Calculated properties

Task: estimate the r²SCAN result for neutral indium on the scandium site (In(Sc)) in Sc2In2GaN5 (R-3m) (relative to the pure elements, supercell of 30 atoms).
Answer: formation energy E_f 4.69 eV